Computed values

GaRhLa (P4/nmm) by PBEsol (remark: without LO-TO splitting) → top zone-centre optical mode 226 cm^-1
GaCu₂RhSc₄ (R-3m) by PET-OMat-S (machine-learned potential) (remark: without LO-TO splitting) → top zone-centre optical mode 239 cm^-1
InZnNi₄Hf₂ (P-3m1) by PBEsol (remark: without LO-TO splitting) → top zone-centre optical mode 259 cm^-1
Cu₂Pt₃Mo (P4/mmm) by SevenNet-0 (machine-learned potential) (remark: without LO-TO splitting) → top zone-centre optical mode 192 cm^-1
SnTi₄Te₈ (F-43m) by SevenNet-l3i5 (machine-learned potential) (remark: without LO-TO splitting) → top zone-centre optical mode 225 cm^-1
RhPCl₂ (P3m1) by PET-OMat-S+D3(BJ) (machine-learned potential) (remark: without LO-TO splitting) → top zone-centre optical mode 606 cm^-1
FeMo₂Ta₃ (P4/mmm) by PBEsol (remark: without LO-TO splitting) → top zone-centre optical mode 256 cm^-1
Al₂Ga₃InP₆ (C2) by PBEsol (remark: without LO-TO splitting) → top zone-centre optical mode 440 cm^-1